Br2I2In2Sn in C2/m, #12 by GGA-PBEsol => B0 18 GPa
AlGaLa in P-6m2, #187 by GGA-PBEsol => E_form -0.6 eV atom⁻¹
NaC (sodium carbide) in Immm, #71 by DD-r2SCANH => computed Eg 6.7 eV
beta-NOTa by optB88-vdW => computed Eg 1.9 eV; vs measured: band gap = 2.5 eV (approximate value)